At the LDA level, the (0001) surface plane of β-molybdenum disilicide (4.4 Å thick film) (remark: doubtful: it includes the strain energy of another functional's geometry) shows a specific surface energy of 2.50 J/m^2.
At the PBE+D3(BJ) level, the (001) surface plane of cesium triiodide (CsI3) [Pnma] (10.1 Å thick film) (remark: doubtful: it includes the strain energy of another functional's geometry) shows a specific surface energy of 0.17 J/m^2.
At the PBE level, the (11-20) surface plane of ordered Ga0.5Al0.5P [P3m1] (5.7 Å thick film) (remark: doubtful: it includes the strain energy of another functional's geometry) shows a specific surface energy of 0.79 J/m^2.
According to rSCAN, the (110) surface plane of aluminum antimonide (AlSb) [F-43m] (19.8 Å thick film) (remark: doubtful: it includes the strain energy of another functional's geometry) has a specific surface energy of 0.64 J/m^2.
At the PBE+D3 level, the (111) surface of Cu [Fm-3m] (10.3 Å film) (remark: doubtful: it includes the strain energy of another functional's geometry) shows a specific surface energy of 2.18 J/m^2. In the lab, Cu (Fm-3m) shows a mean surface energy of 1.65 J/m².
At the TPSS level, the (110) surface plane of K2HgO2 [I4/mmm] (8.3 Å thick film) (remark: doubtful: it includes the strain energy of another functional's geometry) shows a specific surface energy of 0.12 J/m^2.
At the PBEsol level, the (110) surface plane of Fe2CoPd [P4/mmm] (7.6 Å thick film) shows a specific surface energy of 2.36 J/m^2.
According to SCAN, the (010) surface plane of In2SbBi [P21/m] (9.7 Å thick film) (remark: doubtful: it includes the strain energy of another functional's geometry) has a specific surface energy of 0.46 J/m^2.
At the PBE level, the (11-20) surface plane of Ga3AsSb2 [P3m1] (6.4 Å thick film) shows a specific surface energy of 0.47 J/m^2.
At the PBEsol level, the (010) surface plane of LaLuY2O6 [Cm] (3.6 Å thick film) shows a specific surface energy of 1.11 J/m^2.
According to r2SCAN, the (010) surface of Sc3InAlN5 [Cm] (4.5 Å film) (remark: doubtful: it includes the strain energy of another functional's geometry) has a specific surface energy of 1.08 J/m^2.
At the WC level, the (110) surface plane of TaNiSi [F-43m] (7.9 Å thick film) (remark: doubtful: it includes the strain energy of another functional's geometry) shows a specific surface energy of 2.21 J/m^2.
At the LDA level, the (11-20) surface of RuNiAl6 [P-6m2] (8.4 Å film) shows a specific surface energy of 1.40 J/m^2.
At the PBEsol level, the (10-10) surface of TaN [P-62m] (12.0 Å film) shows a specific surface energy of 2.99 J/m^2.
According to SevenNet-l3i5 (machine-learned potential), the (111) surface plane of ThTl3 [Pm-3m] (5.5 Å thick film) has a specific surface energy of 0.41 J/m^2.
According to PBEsol, the (110) surface plane of tetrataenite (NiFe) (5.2 Å thick film) has a specific surface energy of 2.79 J/m^2.